{"compound": "triclinic K4CePu3O12", "space_group": "P-1", "method": "r²SCAN shifted to the HSE06 gap", "calculated onset energy in excess of the band gap Eg [eV]": 0.22, "direct absorption edge (α = 10 μm⁻¹) [eV]": 2.67, "α_dir(589 nm) [per μm]": 0.00, "ideal solar cell efficiency for a 0.5 μm thick absorber with direct absorption only [%]": 10.0}
{"compound": "monoclinic RbNa7Co2O6", "space_group": "C2/m", "method": "r²SCAN+U", "average Bader charge of Rb [e]": 0.78, "average Bader charge of Na [e]": 0.84, "average Bader charge of Co [e]": 1.00, "average Bader charge of O [e]": -1.45}
{"compound": "monoclinic Ba6Au3Zn", "space_group": "P2_1/m", "method": "r2SCAN", "formation enthalpy [eV atom⁻¹]": -0.48}
{"compound": "tetragonal GdYO2Cl2", "space_group": "P4mm", "method": "r²SCAN shifted to the HSE06 gap", "direct absorption edge (α = 1 μm⁻¹) [eV]": 6.39, "calculated onset energy in excess of the band gap Eg [eV]": 0.06, "direct absorption edge (α = 10 μm⁻¹) [eV]": 6.52, "α_dir(589 nm) [per μm]": 0.00, "ideal solar cell efficiency for a 0.5 μm thick absorber with direct absorption only [%]": 0.0}
{"compound": "CaAc2RhO6", "space_group": "P21/c", "method": "r2SCAN", "m*h,b [mₑ]": 3.8, "effective mass of holes at an angle of 10° to [10−1] [mₑ]": 4.8, "effective mass of holes at an angle of 25° to [101] [mₑ]": 16}
{"compound": "Cs2MgCdAs2", "space_group": "P-4m2", "method": "r²SCAN+rVV10 shifted to the HSE06 gap", "calculated onset energy in excess of the band gap Eg [eV]": 0.15, "direct absorption edge (α = 10 μm⁻¹) [eV]": 2.67, "α_dir(589 nm) [per μm]": 4.9, "ideal solar cell efficiency for a 0.5 μm thick absorber with direct absorption only [%]": 26.3}
{"compound": "tetragonal Ba2PtO4", "space_group": "I4_1/acd", "method": "r2SCAN", "average volume of barium atoms by Bader partitioning [Å^3]": 23.0, "average volume of platinum atoms by Bader partitioning [Å^3]": 12.5, "average volume of oxygen atoms by Bader partitioning [Å^3]": 12.9}
{"compound": "NiSn2", "space_group": "P-1", "method": "r2SCAN", "cell volume per atom [Å^3/atom]": 20.3}
{"compound": "zero-dimensional perovskite Cs4PbBr6", "method": "r²SCAN+rVV10", "bulk/shear modulus ratio": 1.79, "vl [km/s]": 2.38, "transverse speed of sound [km/s]": 1.35, "mean sound velocity vm [km/s]": 1.50, "θD [K]": 129, "theoretical minimum κL [W m-1 K-1]": 0.23}
{"compound": "Au2GeBi", "space_group": "R-3m", "method": "r2SCAN", "average Bader charge of Au [e]": -0.56, "average Bader charge of Ge [e]": 0.47, "average Bader charge of Bi [e]": 0.66}
{"compound": "hexagonal Fe3SnGe2", "space_group": "P6/mmm", "method": "r2SCAN", "Fe 3d contribution to N(EF) in states per eV per Fe atom": 0.48, "Sn 5s contribution to N(EF) in states per eV per Sn atom": 0.018, "Sn 5p contribution to N(EF) in states per eV per Sn atom": 0.38, "Ge 4s contribution to N(EF) in states per eV per Ge atom": 0.042, "Ge 4p contribution to N(EF) in states per eV per Ge atom": 0.093}
{"compound": "Sc3Ga3Al", "space_group": "C2/m", "method": "r2SCAN", "incompressibility [GPa]": 87}
{"compound": "orthorhombic Ca5Si2As6", "space_group": "Pbam", "method": "r2SCAN", "minimum silicon–arsenic bond distance d_min [Å]": 2.34, "minimum calcium–arsenic bond distance d_min [Å]": 2.90}
{"compound": "tetragonal Mg2PdCu", "space_group": "P4/mmm", "method": "r2SCAN", "λ at the reflectance dip [nm]": 530, "reflectance at the dip minimum [%]": 63}
{"compound": "PuBr3Cl", "space_group": "Imma", "method": "r²SCAN+rVV10", "6d orbital population per Pu atom (occupied states)": 2.2, "5f orbital population per Pu atom (occupied states)": 5.0, "occupied Pu 5f band center relative to the valence band maximum [eV]": -1.09, "4p orbital population per Br atom (occupied states)": 5.2, "occupied Br 4p band center relative to the valence band maximum [eV]": -1.45, "3p orbital population per Cl atom (occupied states)": 5.2}
{"compound": "monoclinic Ca2CdO2Cl2", "space_group": "C2/m", "method": "r²SCAN+SOC", "spin-splitting energy ΔE (VB) [meV]": 0.00, "coefficient α of the SOC-induced valence-band spin splitting [eV Å]": 0.00, "CB spin splitting [meV]": 0.00, "CB spin-splitting coefficient α [eV Å]": 0.00}
{"compound": "tetragonal Hf2Pd9Sb", "space_group": "P4/mmm", "method": "r2SCAN", "minimum hafnium–palladium bond distance d_min [Å]": 2.79, "shortest Pd–Pd bond length [Å]": 2.80, "minimum palladium–antimony bond distance d_min [Å]": 2.82}
{"compound": "tetragonal Rb2SrNp2O7", "space_group": "I4/mmm", "method": "r²SCAN+U", "cell volume per atom [Å^3/atom]": 17.7}
{"compound": "tetragonal UPdAs2", "space_group": "P4/nmm", "method": "HSE06", "calculated band gap [eV]": 0.00}
{"compound": "GeTe2", "space_group": "Fdd2", "method": "r²SCAN+rVV10", "occupied Te 5p band center relative to the valence band maximum [eV]": -2.06}
{"compound": "Fe3AlGe", "space_group": "R-3m", "method": "r2SCAN", "3d orbital population per Fe atom (occupied states)": 6.8, "DOS-weighted average of E − EF over occupied Fe 3d states [eV]": -2.60, "3p orbital population per Al atom (occupied states)": 2.3, "DOS-weighted average of E − EF over occupied Al 3p states [eV]": -3.46, "4s orbital population per Ge atom (occupied states)": 1.5, "DOS-weighted average of E − EF over occupied Ge 4s states [eV]": -8.95}
{"compound": "monoclinic Ca2PbGeCl8", "space_group": "P2/m", "method": "r²SCAN+rVV10", "cell volume per atom [Å^3/atom]": 27.8}
{"compound": "tetragonal Sc2MoRu5B2", "space_group": "P4/mbm", "method": "r2SCAN", "R(450 nm) [%]": 57, "R(550 nm) [%]": 58, "R(633 nm) [%]": 56, "R(650 nm) [%]": 56}
{"compound": "tetragonal Sr2Au3Sn4Ge", "space_group": "P-4m2", "method": "r2SCAN", "spectral extent of optical hyperbolicity [eV]": 0.00, "⟨ε2^inter⟩ (800–2500 nm)": 41}